SrMg2AuGa [I4mm], neutral Ga vacancy, 25-atom cell
functional: HSE
N(E) within ~0.4 eV of E_F: 0.446 states/eV per atom

Ca2MgAu4Ga3 [P-4m2, #115], Cu_Au center (site 1 of 3), 1 of 16 replaced
functional: SOGGA11
N(E) within ~0.4 eV of E_F: 0.467 states/eV per atom

InGa2AlAs4 [C2/m, #12], neutral As_Ga center, supercell of 32 atoms
functional: HSE
N(E) within ~0.4 eV of E_F: 0.275 states/eV per atom

TaMoRuRh5 [Amm2]
functional: HSE
N(E) within ~0.4 eV of E_F: 0.456 states/eV per atom